Calculated properties

triclinic NO2 (P-1) / r2SCAN+D3(BJ) (remark: doubtful) / directionally averaged hole effective mass (harmonic mean) 1.392 m_e